[hybrid DFT (HSE06)] alpha-GaN, vacancy-F pair (V_Ga–F_i), charge +1, spin 3/2, about C3v symmetry, nucleus: Ga with 4 N at 1.94 to 1.95 Å, 3.46 Å from the atom with the most spin, mean of 3 alike (remark: a state with opposed spins is lower; the ground state is unsure): ⁶⁹Ga quadrupolar coupling constant CQ = 2.66 MHz, η = 0.17, net spin within the atom's Voronoi cell = -0.001 electrons, Np↑ − Np↓ in the atom's PAW sphere = -0.001 electrons
[DD-r2SCAN] diamond cubic Si, N-O pair (N_i–O_i), lowest-energy structure taken separately for each charge: relaxation volume of the defect with charge +1, electron chemical potential at the VBM = 13.1 Å³, relaxation volume in charge state +1 with the Fermi level at the conduction band minimum = 10.4 Å³, minimum dE_f/dε over defect orientations for biaxial tensile strain in the (001) plane, q = +1, EF at the VBM = -199 meV/%, maximum dE_f/dε over defect orientations for biaxial tensile strain in the (001) plane, q = +1, EF at the VBM = 90 meV/%, strain derivative of the defect formation energy for uniaxial stress along [110] (tensile strain positive), charge state +1, EF at the VBM, minimum over defect orientations = -143 meV/%, formation energy change per unit tensile strain under [110] uniaxial stress, highest value over orientations, q = +1, EF at the valence band maximum = 92 meV/%
[DFT (r2SCAN)] regular Si-O bond near the interface of SiO2 on the polar faces of 4H-SiC, 1.7 Å into the amorphous SiO2 from interface 1, the Si face, (0001), of 4H-SiC against SiO2, total charge 0, reaction: Si-O + H2 → Si-H + H-O (remark: one path at one site in one model; not checked against measurements): EIS relative to neutral site + H2(g) = 0.66 eV, ETS − E(site⁰) − E(H2, gas) = 3.70 eV, ΔEFS vs. neutral site + H2(g) = 2.56 eV
[LDA on r2SCAN+rVV10 geometries] (10-10)-oriented 180° domain wall in Ga0.954B0.046N with the wurtzite structure, zigzag inversion domain boundary (IDB*), single random configuration of 216 sites (remark: not checked against measurements): DW energy = 343 mJ/m², mean DW migration barrier, planar wall, per step = 575 mJ/m²
[harmonic transition-state theory on r2SCAN+rVV10//rev-vdW-DF2] the reaction SiSiSi* → Si2* + Si* on Ir(111) (remark: the same calculation in rev-vdW-DF2 missed its lab check on barriers; an adsorbate's atoms are at most weakly bonded to each other; the barrier may be too low, as DFT didn't follow the whole path; a reactant or product has no intact minimum): decadic logarithm of the forward rate coefficient in s⁻¹ at 200 °C = 8.3, decadic logarithm of the forward rate coefficient in s⁻¹ at 300 °C = 9.1, decadic logarithm of the forward rate coefficient in s⁻¹ at 400 °C = 9.6
[r2SCAN+rVV10] Si2N2O in non-crystalline form, reaction Si-O + H2O → Si-OH + H-O of one molecule with one Si-O bond, at the product geometry following scission of a representative 1.61 Å bond in a 122° Si–O–Si linkage, attacked Si originally attached to 3 O and 1 N, leaving-group O to 2 Si (remark: a learned potential made the glass; other bonds change too; the attacked bond doesn't fully break): atoms-in-molecules (AIM) charge on the Si undergoing attack = 3.22 e, q_Bader(leaving O) = -1.52 e, AIM charge on the oxygen atom from the reactant molecule = -1.48 e, Bader charge on the transferred H atom = 0.64 e
[DFT (PBEsol)] wurtzite AlN doped with 83.3% Ga on the cation sites, σ = 0, monodomain, single SQS configuration, Ga40Al8N48 (remark: the same calculation in r2SCAN+rVV10 missed its lab check): piezoelectric strain coefficient d33 = 3.0 pm/V, piezoelectric strain coefficient d31 = -1.6 pm/V, piezoelectric strain coefficient d15 = -3.4 pm/V, d33,f of a substrate-clamped film along the c axis = 2.21 pm/V
[r2SCAN+rVV10] shorted BaTiO3 FeCAP (P4mm phase, (001) orientation) with SrO-terminated SrRuO3(001) on both sides, 21 cation planes thick, ending in TiO2, cubic perovskite SrRuO3 strained to fit the film, abrupt single-domain model, planes counted from the interface that the polarization points away from (remark: not checked against measurements): local cation–anion polar displacement normal to the interface at cation plane 13 = 0.10 Å, local cation–anion polar displacement normal to the interface at cation plane 14 = 0.08 Å, local cation–anion polar displacement normal to the interface at cation plane 15 = 0.10 Å, local cation–anion polar displacement normal to the interface at cation plane 16 = 0.08 Å, local cation–anion polar displacement normal to the interface at cation plane 17 = 0.10 Å, local cation–anion polar displacement normal to the interface at cation plane 18 = 0.08 Å
[DFT (r2SCAN)] ZrO2, polar orthorhombic phase (Pca21), (001) film, -3% biaxial strain, lowest-barrier unconstrained switching path found, 32 f.u. (remark: not checked against measurements; the path passes a structure below both polar states): polarization switching barrier = 30.4 meV per formula unit
[HSE06 on r2SCAN geometries] amorphous InGaZnO4 quenched at 3 K/ps, metal with a share of the trapped electrons at an O vacancy (charge 0) (remark: such values missed their lab check; a learned potential made the glass; some sites may ionize in a larger cell; some sites include a lasting rearrangement of the glass): average magnitude of C_Q(⁶⁷Zn) over 11 such Zn sites = 16.9 MHz, smallest absolute ⁶⁷Zn quadrupole coupling constant C_Q among 11 sites occupied by Zn = 11.0 MHz, ⁶⁷Zn C_Q magnitude (max of 11 Zn sites) = 24.1 MHz, 1σ scatter of absolute ⁶⁷Zn C_Q values over 11 sites occupied by Zn = 4.4 MHz
[PBEsol on r2SCAN+rVV10 geometries] Lu-doped, O-deficient anatase TiO2 (2 Lu_Ti + 1 V_O in 8 f.u.), most stable arrangement identified, P1 cell fully relaxed at 0 GPa, ideal anatase axis convention with a ≤ b (remark: this method missed its lab check; the anatase cell is probably only metastable; the anatase cell is partly reconstructed): a-axis high-frequency permittivity ε∞ = 5.36, optical dielectric constant along the b axis = 5.21, clamped-ion dielectric constant in the c direction = 5.36
[DFT (r2SCAN)] amorphous In-Ga-Zn-O (In:Ga:Zn = 1:1:4), Zn atom (bonded to 4 O and 1 H; to 5 O without the defect; 1.86 Å from the defect) at an O vacancy holding one H (charge +1; as H on metal; the missing O was bonded to 1 In and 3 Zn; nearest metals Zn at 1.9 Å, Zn at 1.9 Å, Zn at 1.9 Å, In at 2.4 Å and Zn at 3.4 Å) (remark: not checked against measurements; a learned potential made the glass; without the cell's charged background, about 0.2 eV higher per unit of positive charge; with the core hole its sign may differ): initial-state ΔBE(Zn 1s) vs. the Zn mean in the defect-free film = 0.74 eV, Zn 1s binding energy shift without final-state effects, relative to the same atom in the absence of the defect = 0.75 eV